{"formula": "fluorinated (001)-oriented m-HfO2 slab with 7.6 bridge-bonded F atoms per nm²", "case": "surface Hf atom (bonded to 5 O and 2 F, and to F of the adsorbate; 1.5 Å below the adsorbate-free surface's top heavy atom) beside intact adsorbed MoF6, surface coverage 0.95 nm⁻²", "xc": "r²SCAN ΔSCF on r²SCAN+rVV10 geometries", "remark": "its lab check passed, but had no case like this; one of several forms of this termination; the surface is metastable, as it has a lower form; partly dissociated, with a bond stretched by over 18%; at best metastable, as a reacted form is lower; less sure for a transition metal in a compound", "Hf 4f7/2 relative binding energy (substrate line set to zero) [eV]": 0.69, "initial-state contribution to the Hf 4f7/2 core-level shift relative to the substrate peak [eV]": 0.50, "final-state component of the Hf 4f7/2 CLS (referenced to the substrate line) [eV]": 0.19}
{"formula": "β-Si3N4(0001) with 6.0 NH2 and 6.0 NH per nm²", "case": "Hf atom (in a molecule with no bond to the surface; bonded to 4 N) of intact adsorbed Hf(NMe2)4, coverage 0.67 per nm²", "xc": "PBEsol ΔSCF on r²SCAN+rVV10 geometries", "remark": "not checked against measurements; less sure for a transition metal in a compound", "Hf 4f7/2 chemical shift ΔEB relative to Hf with 4 N nearest neighbours in Hf(NMe2)4 vapour [eV]": -0.62}
{"formula": "W(110), with half a layer of O in threefold hollows (2×1)", "case": "Hf atom (in C6H18HfN3; bonded to 3 N, and to 2 O of the surface) of the adsorbed product of the step Hf(NMe2)4 → Hf(NMe2)3* + NMe2*, coverage 0.88 per nm²", "xc": "PBEsol ΔSCF on r²SCAN+rVV10 geometries", "remark": "not checked against measurements; the product may have lower forms; less sure for a transition metal in a compound", "ΔBE Hf 4f7/2 + φ (ref. Hf bonded to 4 N in gaseous Hf(NMe2)4, φ of the adsorbate-free surface) [eV]": 0.55}
{"formula": "Ru(0001), with a full layer of H in fcc hollows", "case": "Hf atom (in C8H21HfO4; bonded to 4 O, and to 3 Ru of the surface) of reacted Hf(OEt)4 (turned into C8H21HfO4 (with H from the slab, on Ru)), coverage 0.63 per nm²", "xc": "PBEsol ΔSCF on r²SCAN+rVV10 geometries", "remark": "not checked against measurements; other products may be lower; less sure for a transition metal in a compound", "core-level Hf 4f7/2 binding-energy shift (relative to Hf bonded to 4 O in gaseous Hf(OEt)4, after adding the adsorbate-free surface's work function) [eV]": -0.74}
{"formula": "OH-terminated Si(111) (one OH per surface Si atom)", "case": "Hf atom (bonded to 4 Cl, and to 2 O of the surface) of intact adsorbed HfCl4, surface coverage 0.87 nm⁻²", "xc": "r²SCAN ΔSCF on r²SCAN+rVV10 geometries", "remark": "not checked against measurements; an idealized termination; less sure, as electrons probably drifted into a level that the hole pulls down; less sure for a transition metal in a compound", "Hf 4f7/2 chemical shift referenced to the hafnium atom bonded to 4 Cl in the free HfCl4 molecule [eV]": -2.40, "electronic relaxation part of the hafnium 4f7/2 XPS shift, referenced to Hf attached to 4 Cl in HfCl4 vapour [eV]": -1.53}
{"formula": "amorphous SiO2 with a surface Si-CH3 density of 4.1 nm⁻²", "case": "Hf atom (bonded to 4 O, and to O of the surface) of intact adsorbed Hf(OEt)4, surface coverage 0.34 nm⁻²", "xc": "r²SCAN ΔSCF on r²SCAN+rVV10 geometries", "remark": "not checked against measurements; one small patch, and a learned potential made the glass; less sure for a transition metal in a compound", "core-level Hf 4f7/2 binding-energy shift (relative to Hf bonded to 4 O in gaseous Hf(OEt)4) [eV]": -0.73, "initial-state part of the Hf 4f7/2 shift (relative to Hf bonded to 4 O in gaseous Hf(OEt)4) [eV]": -0.12, "final-state (screening) part of the Hf 4f7/2 shift (relative to Hf bonded to 4 O in gaseous Hf(OEt)4) [eV]": -0.61}
{"formula": "bare (110) face of In0.5Ga0.5As", "case": "Hf atom (bonded to 4 Cl, and to As of the surface) of intact adsorbed HfCl4, surface coverage 0.69 nm⁻²", "xc": "r²SCAN ΔSCF on r²SCAN+rVV10 geometries", "remark": "not checked against measurements; the alloy is an ordered stand-in; less sure, as electrons probably drifted into a level that the hole pulls down; less sure for a transition metal in a compound", "Hf 4f7/2 chemical shift referenced to the hafnium atom bonded to 4 Cl in the free HfCl4 molecule [eV]": -2.38, "electronic relaxation part of the hafnium 4f7/2 XPS shift, referenced to Hf attached to 4 Cl in HfCl4 vapour [eV]": -2.24}
{"formula": "Mo(110) surface with a 1/2 ML (2×1) oxygen overlayer in threefold sites", "case": "Hf atom (bonded to 10 C and 2 Cl, and to O of the surface) of intact adsorbed HfCp2Cl2, surface coverage 0.89 nm⁻²", "xc": "PBEsol ΔSCF on r²SCAN+rVV10 geometries", "remark": "not checked against measurements; less sure for a transition metal in a compound", "core-level Hf 4f7/2 binding-energy shift (relative to Hf bonded to 2 Cl and 10 C in gaseous HfCp2Cl2, after adding the adsorbate-free surface's work function) [eV]": -0.27}